[HSE06] Ti3PdAl2 (space group Cmmm, #65), (100) surface plane, 3.8-Å-thick slab: density of states within about 0.2 eV of the Fermi level = 0.846 states/eV per atom
[PBEsol] Zn4STe2Se (space group Pm, #6): energy of formation = -0.52 eV per atom
[r2SCAN] scheelite SrWO4 (space group I41/a), (101) surface, 4.9 Å film: ionization potential = 7.19 eV
[HSE06] BaGaSnH (space group P3m1, #156), point defect Sb_Sn, 1 out of 9 (remark: doubtful): substitution energy = 0.18 eV
[PBEsol] Ru2RhAl3 (space group P4/mmm, #123), (110) surface plane, 8.4-Å-thick slab: surface energy = 2.47 J/m²
[rev-vdW-DF2] NbPd4 (space group I4/m, #87), neutral point defect V_Pd, cell size N_atoms = 40: density of states within about 0.4 eV of the Fermi level = 0.780 states/eV per atom
[PBEsol] MgMnIn4Se5S3 (space group P1, #1): net moment = 0.35 μB per atom
[HSE06] In4PAs2Sb (space group I-42m, #121), (100) surface plane, 6.1-Å-thick slab (remark: doubtful: it includes the strain energy of another functional's geometry): surface energy = 0.73 J/m²
[r2SCAN] Ag2CoAlS4 (space group C2, #5): net moment = 0.38 μB per atom
[HSE06] Al3B3P4As2 (space group P3m1), neutral B vacancy (next to 4 P), 48-atom cell: calculated widest gap near the Fermi level = 0.273 eV, calculated gap between filled and empty levels = 0.000 eV
[HSE06] Pb5Sn3SSe7 (space group Pm, #6), neutral point defect Sn_i, pure-element reservoirs, 32-atom supercell (remark: doubtful: it includes the strain energy of another functional's geometry): defect formation energy = 2.48 eV
[r2SCAN] Fr2TlAlF6 (space group Fm-3m, #225), point defect Ge_Al, 1 out of 4: lattice constant a = 9.203 Å, mean distance from the doped site to its 6 nearest neighbours = 1.964 Å, change in volume per atom = 2.251 %
[r2SCAN+SOC] Au2GaSn2 (space group Cmc21, #36), (010) surface plane, 13.0-Å-thick slab: work function = 4.27 eV
[SevenNet-0 (machine-learned potential)] YWO4 (space group C2/c, #15), (010) surface plane, 5.5-Å-thick slab: surface energy = 0.52 J/m²
[BLYP] RhPdZnAl (space group P4mm, #99) (remark: doubtful: it includes the strain energy of another functional's geometry): energy of formation = -0.72 eV per atom
[HISS] Pd6Cu3AgSb2 (space group Cm): density of states within about 0.4 eV of the Fermi level = 0.252 states/eV per atom
[PET-MAD-S 1.6 (machine-learned potential)] Mg5Rh4Pt (space group P4/mmm, #123): energy of formation = -0.58 eV per atom
[PBEsol] LiNb3O8 (space group P21/c, #14): static permittivity = 35.6 [measured: static permittivity = 34 (ceramic, at microwave frequency)]
[BEEF-vdW] Ti5Co4Pd (space group P4/mmm, #123), point defect Ru_Co (13-fold site), 1 out of 16 (remark: doubtful): net spin moment of the cell = 11.65 μB
[HSE06] VTaC2 (space group C2/m, #12), (100) surface plane, 6.5-Å-thick slab: work function = 3.69 eV
[HSE06] Nb5C2 (space group C2/c, #15), (110) surface plane, 10.0-Å-thick slab: calculated band gap = 0.00 eV
[HSE06] MgY4In3, (100)-cut slab, approximately 10 Å thick, {110} in cubic notation, with gallium replacing the outermost indium: work function = 3.64 eV
[PET-MAD-S 1.6 (machine-learned potential)] Cs4HF2Br (space group Pmmm, #47): volume = 34.3 Å³ per atom
[PBEsol] Mg2CdSe3 (space group Cc, #9), (010) surface plane, 19.0-Å-thick slab: calculated band gap = 2.00 eV
[PBEsol] NaAuO2 (space group Cmcm, #63), neutral point defect V_Au, cell size N_atoms = 48: net spin moment of the cell = 2.931 μB, largest spin moment on one atom = 0.342 μB
[v2-sregTM] HfNb2C3 (space group P-3m1, #164): density of states within about 0.4 eV of the Fermi level = 0.303 states/eV per atom
[HSE12s] ZrTaCoSi2 (space group I-4m2), (100) surface, 5.7 Å film: density of states within about 0.2 eV of the Fermi level = 0.425 states/eV per atom, spin polarisation near the Fermi level = 6.06 %, largest spin moment on one atom = 1.917 μB
[PET-OMAD-S (machine-learned potential)] Nb2Pt2S6TeSe (space group Cm) (remark: doubtful: it includes the strain energy of another functional's geometry): energy of formation = -0.63 eV per atom
[PBEsol+SOC] UCoO4 (space group Imma, #74): largest spin moment on one atom = 2.426 μB, largest orbital moment on one atom, in size = 0.171 μB
[r2SCAN] V4Ru3Co (space group P4/mmm, #123), (110) surface plane, 4.2-Å-thick slab (remark: doubtful): density of states within about 0.2 eV of the Fermi level = 1.059 states/eV per atom, spin polarisation near the Fermi level = 37.65 %, largest spin moment on one atom = 1.480 μB
[r2SCAN] CrNi9Cu2 (space group P4/mmm, #123), neutral point defect Cu_Ni (site 1 of 4), pure-element reservoirs, 48-atom supercell: defect formation energy = 0.28 eV
[PBEsol] HfZrSn2O8 (space group Pm, #6), neutral point defect Zr_Sn (site 1 of 2), cell size N_atoms = 24: calculated widest gap near the Fermi level = 3.162 eV, calculated gap between filled and empty levels = 3.162 eV